{"compound": "W3P", "space_group": "I-42m", "method": "DFT (r2SCAN)", "formation energy [eV per atom]": -0.11}
{"compound": "BaCu2Sb4", "space_group": "I4/mmm", "method": "DFT (r2SCAN)", "magnetic moment [μB per atom]": 0.00}
{"compound": "Pt2H", "space_group": "P-6m2", "method": "r2SCAN+rVV10", "density [g/cm³]": 17.78, "energy above competing phases [meV/atom]": 35, "cohesive energy [eV/atom]": 4.83, "states at Fermi level [per eV per atom]": 0.57}
{"compound": "SrSn2As2", "space_group": "R-3m", "method": "DFT (r2SCAN)", "density [g/cm³]": 5.62, "energy above competing phases [meV/atom]": -26, "cohesive energy [eV/atom]": 3.44, "states at Fermi level [per eV per atom]": 0.01}